Formula  Symmetry  Case  Functional  Remark  Result
ordered SrCuSb0.5As0.5  Imma  -  HSE06  doubtful: it includes the strain energy of another functional's geometry  formation energy -0.79 eV atom⁻¹
MgPb2SnSe4  P-1  neutral Se vacancy (V_{Se}) (next to 1 Mg, 3 Pb and 2 Sn), 32-atom supercell, referenced to the pure elements  PBEsol  -  energy of formation 2.26 eV
Pd6Au2Ag  C2/m  neutral Au vacancy (V_{Au}), cell size N_atoms = 36  N12  -  density of states N(E) averaged over approximately EF ± 0.4 eV 1.293 states/eV per atom
PtTeCl2  P21/m  Sb-for-Pt substitution (Sb_{Pt}), 1 of 8 replaced  r2SCAN+rVV10  -  energy of substitution 0.95 eV
In2Sn5  Immm  (100) surface plane, thickness t = 8.4 Å  GAM  -  density of states N(E) averaged over approximately EF ± 0.2 eV 0.501 states/eV per atom
Mg2Rh5AlB2  P4/mbm  Ni-for-Rh substitution (Ni_{Rh}) (4-fold site), 5% Ni-doped  r2SCAN  -  length of lattice vector a 9.295 Å; cell length c 2.907 Å; mean distance between the dopant and its 4 nearest neighbours 2.171 Å; relative variation of the volume per atom -0.644 %
SrAg2GaS4  I-42m  (100) surface plane, thickness t = 6.7 Å  r2SCAN  -  surface formation energy 0.46 J/m²
AlBiS2  R-3m  -  mBEEF  doubtful: it includes the strain energy of another functional's geometry  formation energy -0.82 eV atom⁻¹
Ca3Cu4Si2  C2/m  (010) surface plane, thickness t = 6.0 Å  SG4  -  work function Φ 3.50 eV
B3N2As  P3m1  neutral N self-interstitial (N_{i}), cell size N_atoms = 48  r2SCAN  -  maximum host-atom displacement Δr_max 0.525 Å
Mg2NiCu3  R-3m  neutral Cu vacancy (V_{Cu}), 24-atom supercell, referenced to the pure elements  rMS-RPBEl  doubtful: it includes the strain energy of another functional's geometry  energy of formation 1.26 eV
Bi2Sn3As6  Cm  Al-for-Sn substitution (Al_{Sn}) (site 3 of 3), 1 of 9 replaced  PBEsol  -  energy of substitution -0.01 eV
AlBN2  P3m1  -  LDA  -  volume per atom 8.0 Å³/atom
antiperovskite Ca3TlN  -  Pb-for-Ca substitution (Pb_{Ca}), 1 of 24 replaced  r2SCAN  doubtful  energy of substitution 1.22 eV
Rb3CrO8  I-42m  Mo substituting for Cr, 1 in 4  HSE06  -  calculated maximum bandgap in the neighbourhood of the Fermi energy 3.109 eV; calculated energy of the lowest unoccupied state relative to the highest occupied state 3.109 eV; total spin magnetic moment of the cell 4 μB; maximum spin magnetic moment on a single atom 1.240 μB
Na2TiO3  C2/c  (001) surface plane, thickness t = 7.5 Å  PBEsol  -  calculated electronic band gap 3.48 eV
SrMgZn2Si2  P-3m1  (11-20) surface, 4.2 Å film  MACE-MPA-0 (machine-learned potential)  -  surface formation energy 0.77 J/m²
Y3Pd2Al7  R-3m  -  SG4  -  density of states N(E) averaged over approximately EF ± 0.4 eV 0.494 states/eV per atom
Mg3WRh4  I4/mmm  neutral Rh vacancy (V_{Rh}), 32-atom supercell, referenced to the pure elements  r2SCAN+SOC  doubtful: it includes the strain energy of another functional's geometry  energy of formation 2.28 eV
ordered In0.25Ga0.75As0.25Sb0.75  R3m  neutral In on the Sb site (In_{Sb}) (next to 3 Ga and 1 In), 32-atom supercell, referenced to the pure elements  PBEsol  -  energy of formation 1.18 eV
Ti4CuAl3  P3m1  Ga substituting for Al (next to 9 Al and 3 Cu), 1 in 12  MACE-MPA-0 (machine-learned potential)  -  energy of substitution 0.04 eV
Sr2ScSbO6  -  thin (010)-oriented layer, thickness ≈ 11 Å, Se substituted for the outermost O  HSE06  -  calculated electronic band gap 1.54 eV
Ti8AlS9  R3m  far configuration  r2SCAN  -  length of lattice vector a 9.795 Å; cell length c 19.36 Å; closest separation of the Al atom pair 5.655 Å
ordered Hg0.4Zn0.6Se0.8Te0.2  Imm2  -  r2SCAN  -  volume per atom 26.4 Å³/atom